DFT results

crystal, case, method, remark, result
"bare NiSi(010), in the setting Pnma, whose b is the shortest axis", "surface Ni atom (bonded to H and 4 Si, and to Si of the adsorbate; 0.2 Å above the adsorbate-free surface's top heavy atom) beside intact adsorbed SiH4, coverage 0.89 per nm²", r²SCAN ΔSCF on r²SCAN+rVV10 geometries, "its lab check passed, but had no case like this; the thin slab distorts; the surface is metastable, as it has a lower form; its calibration, in a metal, may not carry over; at best metastable, as a reacted form is lower", "Ni 2p3/2 BE (vs. E_F, one-point calibration to experiment) 853.41 eV"
bare NiAl(110), "surface Ni atom (bonded to 6 Al and 4 Ni, and to C of the adsorbate; level with the adsorbate-free surface's top heavy atom; Ni-Al 2.50 to 2.55 Å, Ni-Ni 2.81 to 2.91 Å, Ni-adsorbate C 1.75 Å) beside reacted W(CO)6 (split into C5O5W (on Al and Ni) and CO (on Ni)), coverage 1.08 per nm²", r²SCAN ΔSCF on r²SCAN+rVV10 geometries, "its lab check passed, but had no case like this; other products may be lower", "Ni 2p3/2 BE (vs. E_F, one-point calibration to experiment) 853.73 eV; Ni 2p3/2 binding energy shift relative to the substrate peak 0.86 eV; Ni 2p3/2 BE shift from the substrate line (initial-state part only) 0.94 eV; Ni 2p3/2 core-level shift from the substrate line (final-state part only) -0.08 eV"